Calculated properties

r²SCAN ΔSCF on r²SCAN+rVV10 geometries run on hydroxylated α-Al₂O₃ (0001) facet with bridge-bonded OH at a surface concentration of 15.3/nm², surface O atom (bonded to 2 Al, and to B of the adsorbate; 0.1 Å below the adsorbate-free surface's top heavy atom; one of 3 alike) beside the adsorbed product of the step O-H* + (O)2BCl* → (O)3B* + HCl (earlier: BCl3 binds at O-H and loses Cl as HCl, then the grafted group loses Cl as HCl to another O-H), adsorbed at a surface density of 0.73 × 10¹⁴ per cm² (remark: its lab check passed, but had no case like this; the product may have lower forms) finished: O 1s core ionization energy (relative to the vacuum level of the surface with no adsorbate, calibrated using one experimental peak) = 535.20 eV, O 1s relative binding energy (substrate line set to zero) = 0.96 eV, O 1s initial-state shift vs. the substrate line = 0.46 eV, screening component of the substrate-referenced oxygen 1s binding-energy shift = 0.50 eV
r²SCAN ΔSCF on r²SCAN+rVV10 geometries run on hydroxylated (-111) face of monoclinic-phase HfO₂ bearing 2.3 terminal and 2.3 bridging OH groups per square nanometer, O atom (bonded to C; O-C 1.14 Å; one of 2 alike) of intact adsorbed Cr(CO)6, adsorbed at a surface density of 0.76 × 10¹⁴ per cm² (remark: its lab check passed, but had no case like this; a bond of the surface opens; less sure, as electrons probably drifted into a level that the hole pulls down) finished: O 1s core ionization energy (relative to the vacuum level of the surface with no adsorbate, calibrated using one experimental peak) = 538.48 eV, O 1s relative binding energy (substrate line set to zero) = 3.27 eV, screening component of the substrate-referenced oxygen 1s binding-energy shift = 0.83 eV
HSE06 ΔSCF on r²SCAN+rVV10 geometries run on SiO₂(101) (α-cristobalite, single SiOH: 4.9 nm⁻²), O atom (in ClHO2V; bonded to V) of the adsorbed product of the step O-VOCl2* + H2O → O-VOCl(OH)* + HCl (earlier: VOCl3 binds at O-H and loses Cl as HCl), adsorbed at a surface density of 0.61 × 10¹⁴ per cm² (remark: its lab check passed, but had no case like this; the product may have lower forms) finished: O 1s core ionization energy (relative to the vacuum level of the surface with no adsorbate, calibrated using one experimental peak) = 537.33 eV, O 1s relative binding energy (substrate line set to zero) = -0.62 eV